DFT results

According to r2SCAN, MgVIr2 (P4/mmm) has a reflectance at 450 nm of 56 %, a reflectance at 550 nm of 54 %, a reflectance at 633 nm of 55 % and a reflectance at 650 nm of 56 %. At the r2SCAN+U+rVV10 level, monoclinic AgCl5FeNa (#15) shows an EFG Vzz (Na) of -1.50 ×10²¹ V/m², an asymmetry parameter η of the Na EFG tensor of 0.59, a Na quadrupolar coupling magnitude of 3.77 MHz, a Na NQR frequency ν_NQR (highest line) of 1.99 MHz, an EFG Vzz (Ag) of -11.7 ×10²¹ V/m² and an asymmetry parameter η of the Ag EFG tensor of 0.74. At the r2SCAN+rVV10 level, trigonal O6SnTeTl2 (#163) shows a Tl 6s orbital occupancy per atom of 1.7, a thallium 6s band centre (filled states only, valence band top at zero) of -3.27 eV, a Tl 6p orbital occupancy per atom of 0.7, a thallium 6p band centre (filled states only, valence band top at zero) of -3.18 eV, a Sn 5s orbital occupancy per atom of 0.7 and a tin 5s band centre (filled states only, valence band top at zero) of -7.28 eV. At the r2SCAN level, rhombohedral Cr2GaV4 (#166) shows a partial DOS of V 3d states at EF per eV and V atom of 1.34, a partial DOS of Cr 3d states at EF per eV and Cr atom of 0.79, a partial DOS of Ga 4s states at EF per eV and Ga atom of 0.090 and a partial DOS of Ga 4p states at EF per eV and Ga atom of 0.43. According to r2SCAN+U, V7O13 (P1) has a bulk modulus B0 of 197 GPa. At the r2SCAN level, SrAg2SiS4 (I222) shows an energy separation between the two highest valence bands of 1.66 eV. According to r2SCAN, hexagonal AgLaMg4 (#189) has an EFG Vzz (La) of -5.13 ×10²¹ V/m², an asymmetry parameter η of the La EFG tensor of 0.89, a La quadrupolar coupling magnitude of 25.6 MHz and a La NQR frequency ν_NQR (highest line) of 5.02 MHz. At the r2SCAN+rVV10 level, monoclinic C6H4Cu2N4S2 (#14) shows a stiffness matrix element C46 of 2.1 GPa. At the r2SCAN level, Ba2Mg6Zn (C2/m) (remark: metallic, and in good metals electrons carry most of the heat) shows a B/G ratio of 2.22, a longitudinal speed of sound of 3.71 km/s, a transverse elastic wave velocity vt of 1.96 km/s, a Debye-averaged speed of sound of 2.20 km/s, a Debye temperature (ΘD) of 211 K and a minimum lattice contribution to the thermal conductivity of 0.44 W/(m K). According to HSE06, triclinic HLiO7P2V (#2) has a max. abs. magnetic moment per V atom (within atomic spheres) of 2.27 μ_B. According to r2SCAN, trigonal CMo2Pt (#164) has a density of states at the Fermi level of 0.71 per eV per atom. According to r2SCAN, tetragonal Au4Mg2PdZn (#123) has an unscreened free-electron (Drude) plasma energy of 7.45 eV, a lowest principal unscreened plasma frequency of 6.95 eV, a Q_LSP (−ε′/ε″) at 633 nm of 0.98, a solar absorptance of an opaque sample of 23 %, a luminous transmittance T_lum for a 10 nm thin film of 32 % and a spectral width of the hyperbolic regime of 0.00 eV. According to r2SCAN+U, monoclinic BaCrCsO4 (#11) has an n-type DOS effective mass of 2.9 m_0, an effective DOS Nc (T = 300 K) of 1.2e+20 cm^-3, an E(next same-spin CB) − E(lowest CB) of 0.09 eV, a spin splitting between the conduction band edges of 0.78 eV, a hole effective mass of 9.3 m_0 and a mdh* of 6.0 m_0. At the r2SCAN+rVV10 level, trigonal DyLiTe2 (#164) shows a hole effective mass mh* in the (001) plane of 0.30 m_0 and a m*h,∥c of 2.1 m_0. At the r2SCAN+U level, orthorhombic MgNiO6Si2 (#61) shows an energy above the hull (EAH) of 12 meV/atom and a theoretical density of 3.77 g/cc. According to r2SCAN, orthorhombic GaPd3 (#63) has a Pd 4d orbital occupancy per atom of 9.3, a normalized first moment of the occupied Pd 4d projected density of states about EF of -2.70 eV, a Ga 4s orbital occupancy per atom of 1.1, a normalized first moment of the occupied Ga 4s projected density of states about EF of -7.19 eV, a Ga 4p orbital occupancy per atom of 2.0 and a normalized first moment of the occupied Ga 4p projected density of states about EF of -4.01 eV.